First-principles data

free-standing (1̄11) slab of monoclinic (P21/c) ZrO₂ with 6 cation layers, bare, defects per 44 Å²: 1 Zn on Zr and 1 V_O, dopant position: cation layer 2 (surface = 1) by PBEsol on r2SCAN+rVV10 geometries (remark: the same calculation in r2SCAN+rVV10 missed its lab check) → E_seg (vs. film center, < 0 favorable) -0.475 eV per Zn